Q: What does PBEsol give for rubidium thallium niobium selenide (RbTl2NbSe4) (I-42m) (at 2 GPa)?
A: The volume is 28.7 Å³ per atom.

Task: estimate the HSE06 result for magnesium mercury zinc selenide (Mg2HgZn2Se5) (R3m) (uniaxial strain ε = +1% along [11-20]) (remark: without LO-TO splitting).
Answer: top optical phonon 321 cm⁻¹

Task: estimate the vdW-DF-cx result for rubidium lead iridium hydride (RbPbIrH6) (F-43m).
Answer: mean electron mass 0.59 electron masses

Q: What does PBEsol give for the Nb-Ru-Mo compound NbRuMo (P3m1)?
A: The resistivity times mean free path, ρλ (mean over directions) is 5.645 10⁻¹⁶ Ω m², the resistivity times mean free path, ρλ (in the basal plane) is 5.851 10⁻¹⁶ Ω m², the resistivity times mean free path, ρλ (along c) is 5.275 10⁻¹⁶ Ω m², the Poisson's ratio (Hill average) is 0.331, the longitudinal speed of sound in a polycrystal is 6.093 km/s and the transverse speed of sound in a polycrystal is 3.062 km/s.

Task: estimate the r2SCAN result for LiNbO3-type ZnSnO3 (R3c) (+1% biaxial strain in the (11-20) plane).
Answer: strain normal to the (11-20) plane -0.848 %

Q: What does r2SCAN give for zinc titanium oxide (Zn6TiO8) (Fm-3m) (uniaxial strain ε = -1.5% along [111])?
A: The volume is 10.3 Å³ per atom.

Q: What does HSE06 give for Ra2LaMoO6 (Fm-3m) (-1.5% biaxial strain in the (001) plane)?
A: The density of states within about 0.2 eV of the Fermi level is 0.319 states/eV per atom, the energy relative to the unstrained cell is 6.822 meV/atom and the mean in-plane stress, positive in tension is -4.672 GPa.

Task: estimate the HSE06+BSE result for indium aluminum nitride (InAl3N4) (Pm) (biaxial ε∥ = -1%, (010) plane).
Answer: refractive index at 589 nm with excitons 2.318

Q: What does r2SCAN give for lanthanum cadmium silicide (LaCdSi) (P63/mmc)?
A: The density of states within about 0.2 eV of the Fermi level is 0.703 states/eV per atom, the shear modulus (Hill average) is 47.40 GPa, the Young's modulus (Hill average) is 116.4 GPa, the elastic constant C11 is 155.3 GPa, the elastic constant C12 is 50.51 GPa and the elastic constant C13 is 40.20 GPa.

Task: estimate the r2SCAN result for the Nb-Co-Ni-Al compound NbCoNiAl (F-43m) (at 6 GPa).
Answer: lowest optical phonon at the zone centre (negative if imaginary) 187.2 cm⁻¹

Q: What does AM05 give for the La-Sc-Ga compound LaSc2Ga2 (I4/mmm)?
A: The calculated band gap is 0.00 eV.

Task: estimate the HSE06 result for the La-Rh-Al compound LaRh3Al2 (P6/mmm).
Answer: elastic constant C33 260.9 GPa, elastic constant C44 71.41 GPa, Poisson's ratio (Hill average) 0.275, longitudinal speed of sound in a polycrystal 5.609 km/s, transverse speed of sound in a polycrystal 3.123 km/s and elastic Debye temperature 400.8 K

Task: estimate the r2SCAN result for Mn4CP (I422) (remark: without LO-TO splitting).
Answer: top optical phonon 441 cm⁻¹

Q: What does HSEsol give for tantalum carbide (TaC2) (P6/mmm)?
A: The density of states within about 0.2 eV of the Fermi level is 0.371 states/eV per atom and the mean Fermi velocity is 9.322 10⁵ m/s.

Q: What does r2SCAN give for the Ca-Ru compound Ca2Ru (Fm-3m)?
A: The elastic constant C44 is 10.13 GPa, the Poisson's ratio (Hill average) is 0.314, the longitudinal speed of sound in a polycrystal is 4.125 km/s, the transverse speed of sound in a polycrystal is 2.149 km/s and the elastic Debye temperature is 239.4 K.

Q: What does PBEsol give for the La-Cu compound LaCu (R-3m) (cell parameters taken from SrCu)?
A: The resistivity at 300 K is 75.0 μΩ cm.

Task: estimate the HSE06 result for rubidium lithium telluride (RbLiTe) (P-6m2) (remark: doubtful: it includes the strain energy of another functional's geometry).
Answer: energy of formation -1.13 eV per atom

Q: What does HSE06 give for lithium silver iodide (LiAg3I4) (I-42m) (biaxial ε∥ = +3%, (001) plane)?
A: The calculated smallest direct gap is 3.005 eV.

Q: What does vdW-DF-cx give for cobalt palladium germanide (CoPdGe4) (R-3m) (biaxial ε∥ = -3%, (0001) plane)?
A: The calculated band gap is 0.00 eV.

Q: What does r2SCAN give for SnO2 (Pbca) (+1.5% biaxial strain in the (001) plane, other dimensions held)?
A: The lowest optical phonon at the zone centre (negative if imaginary) is 54.51 cm⁻¹.

Q: What does PBEsol give for Ti4GaSi (I422)?
A: The lowest optical phonon at the zone centre (negative if imaginary) is 106.7 cm⁻¹.

Task: estimate the HSE06 result for the Ca-Pd-Au-Ga compound CaPdAuGa2 (I-4m2) (remark: doubtful: it includes the strain energy of another functional's geometry).
Answer: energy of formation -0.67 eV per atom

Task: estimate the HISS result for C1 N3 Nb2 Ta2 (Amm2).
Answer: density of states within about 0.2 eV of the Fermi level 0.357 states/eV per atom

Task: estimate the PBEsol result for Hg1 Pb2 Se1 Te2 (P1).
Answer: lowest optical phonon at the zone centre (negative if imaginary) 28.54 cm⁻¹